crystal	space group	case	theory	cell volume per atom [Å^3/atom]
Ga$_4$AlSb$_4$As	I-4m2	-	HISS+SOC	27.2
Cs$_3$RbAu$_2$P$_2$	Pm	-	DFT-LDA	30.9
TiCoSi	P-62m	-	GGA-PBEsol	12.6
GeSiCSn	P3m1	-	MACE-MPA-0 (machine-learned potential)	18.7
SnTiPtSe6	R3	-	rVV10	24.2
SrRhZn	P4/nmm	-	r²SCAN+rVV10	21.8
InGaB$_2$Sb$_4$	Amm2	-	r²SCAN	24.6
W3MoSe2Te6	P3m1	+1.2% uniaxial strain along [1-100]	rVV10	25.4
TaV$_3$Zn$_2$C$_2$	P3m1	-	HSE	12.5
PbGe	Cm	-	GGA-PBEsol	27.8
CuCd	Pnma	-	DFT-LDA	14.6
Ca$_4$SSe$_3$	P4/mmm	-	r²SCAN	25.5